r²SCAN predicts that La$_{2}$Pt$_{3}$Zn$_{5}$ in Ibam has an asymmetry parameter of the electric field gradient at La of 0.28.